DFT results

Al3PAs2 (Imm2, No. 44), -1.5% uniaxial strain parallel to [010]
functional: GFN1-xTB (tight binding)
E_strained − E_unstrained: 1.373 meV per atom
stress along the uniaxial loading direction (positive for tension): -1.376 GPa

GeSiO4 (P21, No. 4), +2% uniaxial strain parallel to [100]
functional: PET-OMat-S (machine-learned potential)
E_strained − E_unstrained: 1.024 meV per atom
stress along the uniaxial loading direction (positive for tension): 1.073 GPa

α-Ti3C2Si, +0.5% uniaxial strain parallel to [1-100]
functional: PET-OMat-S (machine-learned potential)
E_strained − E_unstrained: 0.280 meV per atom
stress along the uniaxial loading direction (positive for tension): 1.461 GPa

rock-salt sodium fluoride (Fm-3m, No. 225), +1% isotropic strain within the (111) plane
functional: PET-OMat-S+D3(BJ) (machine-learned potential)
E_strained − E_unstrained: 0.646 meV per atom
mean in-plane stress (negative in compression): 0.853 GPa

zinc-blende gallium phosphide, +2% uniaxial strain parallel to [110]
functional: PET-OMat-S (machine-learned potential)
E_strained − E_unstrained: 3.070 meV per atom
stress along the uniaxial loading direction (positive for tension): 2.356 GPa

HfZrS3Se (P3m1, No. 156), -1% uniaxial strain parallel to [0001]
functional: MACE-MPA-0+D3(BJ) (machine-learned potential)
E_strained − E_unstrained: 0.322 meV per atom
stress along the uniaxial loading direction (positive for tension): -0.502 GPa

aluminum tantalate (I-4m2, No. 119), -3% isotropic strain within the (001) plane
functional: PBE
E_strained − E_unstrained: 23.75 meV per atom
mean in-plane stress (negative in compression): -10.65 GPa

rutile copper(II) fluoride (P42/mnm, No. 136), -2.4% isotropic strain within the (001) plane
functional: MACE-MPA-0 (machine-learned potential)
E_strained − E_unstrained: 3.065 meV per atom
mean in-plane stress (negative in compression): -1.952 GPa

Nb4CN2 (I4/mmm, No. 139), -0.75% isotropic strain within the (001) plane
functional: PET-OMAD-S (machine-learned potential)
E_strained − E_unstrained: 2.376 meV per atom
mean in-plane stress (negative in compression): -4.327 GPa

chalcopyrite BeSnAs2, +1% uniaxial strain parallel to [110]
functional: LDA
E_strained − E_unstrained: 0.768 meV per atom
stress along the uniaxial loading direction (positive for tension): 1.167 GPa

SnSi2O6 (C2, No. 5), -0.75% isotropic strain within the (001) plane
functional: PBEsol
E_strained − E_unstrained: 0.521 meV per atom
mean in-plane stress (negative in compression): -0.449 GPa

CoCu3 (R-3m), -4.5% biaxial strain in the (11-20) plane
functional: MACE-MPA-0 (machine-learned potential)
E_strained − E_unstrained: 40.52 meV per atom
mean in-plane stress (negative in compression): -12.83 GPa

SrCuSb (P63/mmc, No. 194), under uniaxial strain of +2% in the [0001] direction, other dimensions fixed
functional: r2SCAN
E_strained − E_unstrained: 2.194 meV per atom
stress along the uniaxial loading direction (positive for tension): 1.393 GPa

MgCd3Zn2O6 (P3m1, No. 156), [11-20]–[1-100] shear strain: +2.25%
functional: MACE-MPA-0+D3(BJ) (machine-learned potential)
E_strained − E_unstrained: 0.598 meV per atom
τ_shear: 0.601 GPa

Ba4Zr3SnO12 (P4/mmm, No. 123), -1% isotropic strain within the (001) plane
functional: MACE-MPA-0 (machine-learned potential)
E_strained − E_unstrained: 2.979 meV per atom
mean in-plane stress (negative in compression): -3.199 GPa

Cr3FeO6 (R3), -3% biaxial strain in the (0001) plane
functional: MACE-MPA-0 (machine-learned potential)
E_strained − E_unstrained: 15.96 meV per atom
mean in-plane stress (negative in compression): -9.295 GPa

Pb2MoWO8 (I-4, No. 82), -1% uniaxial strain parallel to [110]
functional: PBEsol
E_strained − E_unstrained: 0.463 meV per atom
stress along the uniaxial loading direction (positive for tension): -0.899 GPa

β-cristobalite silica (Fd-3m, No. 227), +1.2% uniaxial strain parallel to [001]
functional: PET-OMAD-S (machine-learned potential)
E_strained − E_unstrained: 0.597 meV per atom
stress along the uniaxial loading direction (positive for tension): 0.950 GPa

WMoSe2Te2 (P3m1), +2% biaxial strain in the (0001) plane, other dimensions held
functional: optB88-vdW
E_strained − E_unstrained: 10.45 meV per atom
mean in-plane stress (negative in compression): 3.292 GPa

LiCa2Mg (Fm-3m), -1.5% biaxial strain in the (001) plane, other dimensions held
functional: PET-OMAD-S (machine-learned potential)
E_strained − E_unstrained: 2.008 meV per atom
mean in-plane stress (negative in compression): -0.726 GPa

Zn2Cd2SeTe3 (R3m, No. 160), -3.6% isotropic strain within the (0001) plane
functional: r2SCAN+D4
E_strained − E_unstrained: 22.89 meV per atom
mean in-plane stress (negative in compression): -3.549 GPa

CaTiCo10 (P6/mmm, No. 191), -3% isotropic strain within the (0001) plane
functional: PET-OMat-S (machine-learned potential)
E_strained − E_unstrained: 19.51 meV per atom
mean in-plane stress (negative in compression): -8.435 GPa

Ge2SbPO (Cm, No. 8), -0.75% isotropic strain within the (100) plane
functional: PBEsol
E_strained − E_unstrained: 0.969 meV per atom
mean in-plane stress (negative in compression): -0.920 GPa

Ti4Mo4C5 (Cm, No. 8), +2% isotropic strain within the (010) plane
functional: PET-OMAD-S (machine-learned potential)
E_strained − E_unstrained: 11.78 meV per atom
mean in-plane stress (negative in compression): 7.806 GPa

AuAgTe4 (P2/c, No. 13), +1.5% uniaxial strain parallel to [010]
functional: r2SCAN
E_strained − E_unstrained: 0.466 meV per atom
stress along the uniaxial loading direction (positive for tension): 0.337 GPa

TaNbN2 (P-6m2, No. 187), (11-20) biaxial strain, ε_∥ = +3%, ε_⊥ = 0
functional: PET-MAD-S 1.6 (machine-learned potential)
E_strained − E_unstrained: 33.11 meV per atom
mean in-plane stress (negative in compression): 16.25 GPa

γ-aluminum hydride, under uniaxial strain of +2% in the [100] direction, other dimensions fixed
functional: vdW-DF
E_strained − E_unstrained: 1.094 meV per atom
stress along the uniaxial loading direction (positive for tension): 1.698 GPa

GeSc2Se2Te2 (Imm2), +1% uniaxial strain along [010]
functional: PBEsol
E_strained − E_unstrained: 0.992 meV per atom
stress along the uniaxial loading direction (positive for tension): 1.417 GPa

cubic potassium hexachlorostannate, +2% uniaxial strain parallel to [111]
functional: PET-OMat-S (machine-learned potential)
E_strained − E_unstrained: 0.619 meV per atom
stress along the uniaxial loading direction (positive for tension): 0.324 GPa

bismuth oxyselenide (I4/mmm, No. 139), (110) biaxial strain, ε_∥ = +1.6%, ε_⊥ = 0
functional: SevenNet-0 (machine-learned potential)
E_strained − E_unstrained: 5.116 meV per atom
mean in-plane stress (negative in compression): 2.595 GPa

Al4Se3S (P3m1, No. 156), under uniaxial strain of +1% in the [11-20] direction, other dimensions fixed
functional: PBE+D3(BJ)
E_strained − E_unstrained: 0.658 meV per atom
stress along the uniaxial loading direction (positive for tension): 0.943 GPa

Na9Ga4 (Cmcm, No. 63), -4.5% isotropic strain within the (001) plane
functional: PET-OMat-S (machine-learned potential)
E_strained − E_unstrained: 14.62 meV per atom
mean in-plane stress (negative in compression): -2.032 GPa